amorphous SiO2 surface with OH at an areal density of 4.1 nm⁻², surface O atom (bonded to Si, and to Zr of the adsorbate; 0.5 Å below the adsorbate-free surface's top heavy atom; one of 3 alike) beside the adsorbed product of the step O-H* + (O)2Zr(C5H5)(NMe2)* → (O)3Zr(C5H5)* + HNMe2 (earlier: ZrCp(NMe2)3 binds at O-H and loses NMe2 as HNMe2, then the grafted group loses NMe2 as HNMe2 to another O-H), adsorbed at an areal density of 0.69/nm²; r²SCAN+rVV10 (remark: one small patch, and a learned potential made the glass; the surface is metastable, as it has a lower form; the product may have lower forms); r(O-Si): 1.61 Å; interatomic distance of the O-Zr bond (substrate to adsorbate): 2.00 Å